First-principles data

* TiMo₂Pt₂Al₃ (P4mm): GGA-PBEsol formation energy -0.51 eV/atom
* CaLaIr (I4mm): MACE-MPA-0 (machine-learned potential) elastic constant C44 11.72 GPa, Poisson's ratio (Hill average) 0.314, longitudinal speed of sound in a polycrystal 2.832 km/s, transverse speed of sound in a polycrystal 1.474 km/s, elastic Debye temperature 160.1 K
* AgZnInSe₃ (P1): PET-OMAD-S (machine-learned potential) highest zone-centre vibration of the computed cell 226.8 cm⁻¹
* Nb₄C₂SeSTe₂ (Cm), +1.5% biaxial strain in the (100) plane: LDA density of states within about 0.2 eV of the Fermi level 0.193 states/eV per atom
* θ-TaN (P6̄m2): MS-B86bl density of states within about 0.2 eV of the Fermi level 0.032 states/eV per atom
* La₂AuAg₃ (Pmm2), at 2 GPa: PET-OMat-S (machine-learned potential) lowest optical phonon at the zone centre (negative if imaginary) 51.56 cm⁻¹
* Zn₅In₂S₈ (I4̄m2): GGA-PBEsol lowest optical phonon at the zone centre (negative if imaginary) 50.10 cm⁻¹, mean electronic relative permittivity 6.378, mean lattice thermal conductivity at 300 K 9.511 W/(m K), lattice thermal conductivity across the c axis at 300 K 9.168 W/(m K), lattice thermal conductivity along the c axis at 300 K 10.20 W/(m K), mean lattice thermal conductivity at 300 K with a single isotope of each element 9.737 W/(m K)
* Ti₇TaC₄ (R3m): r²SCAN+SOC density of states within about 0.4 eV of the Fermi level 0.538 states/eV per atom
* KLaS2 (R-3m), +3% uniaxial strain along [1-100], other dimensions held: HSE06 (remark: without LO-TO splitting) highest zone-center phonon 237 cm-1
* CsMg₂Zn₂As₃ (Pmmm): PBEsol+D3(BJ) volume 22.7 Å³/atom
* BaPt₂Zn₂ (I4/mmm), at 1 GPa: GGA-PBEsol density of states within about 0.2 eV of the Fermi level 0.379 states/eV per atom
* Ga₃Al₃P₂Sb₄ (P3m1), +0.75% uniaxial strain along [11-20]: LDA volume 25.4 Å³/atom
* InGa₅AlP₇ (R3m): r²SCAN formation energy -0.52 eV/atom
* Mg₂Co₃Ga (R3̄m), +2% biaxial strain in the (0001) plane: MN15-L magnetic moment 0.76 μB/atom
* SnBr₂I₂ (C2/c), at 4.5 GPa: rVV10 volume 32.1 Å³/atom
* BaZnAl₃ (I4̄m2): GGA-PBEsol resistivity at 300 K 22.0 μΩ cm
* CdLa₂N₂ (I4/mmm): GGA-PBEsol (remark: doubtful: two programs disagree under PBEsol; without LO-TO splitting) highest zone-center phonon 412 cm-1
* In4AlAsBi4 (R3m): GGA-PBEsol bulk modulus 39 GPa
* TaIrSi (F-43m), -1.5% uniaxial strain along [111]: GGA-PBEsol lowest optical phonon at the zone centre (negative if imaginary) 202.1 cm⁻¹
* γ-MoC (P-6m2), -1% biaxial strain in the (0001) plane: HSE03 theoretical band gap 0.00 eV [measured: unstrained MoC (NaCl type, Fm-3m): band gap 0 eV (a metal, no gap)]
* cubic perovskite BaZrO₃: HSE06 theoretical band gap 4.66 eV [measured: band gap 5.3 eV (cubic perovskite)]
* LaOsSi3 (I4mm), on the lattice of LaFeSi3: GGA-PBEsol theoretical band gap 0.00 eV
* InGaS3 (Cmc21): PET-OMAD-S+D3(BJ) (machine-learned potential) formation energy -0.75 eV/atom
* Mo₂WSe₆ (Cm), at 1.5 GPa: HSE06+D3 (remark: without LO-TO splitting) highest zone-center phonon 365 cm-1